Simulation summary

At the PBEsol level, Rb2N2O3Se2S (space group No. 6) shows an avg. NN distance (S) of 1.714 Å and an avg. NN distance (Se) of 1.895 Å.

At the PBE+D3(BJ) level, Sb2SeS2 (space group No. 62) shows an avg. NN distance (S) of 2.541 Å.